Simulation summary

DFT (r2SCAN) run on 3C-silicon carbide, tungsten atom occupying a silicon lattice site, neutral defect with 2 unpaired electrons finished: diagonal element of the isotropic on-site force-constant matrix of W = 23.7 eV/Å²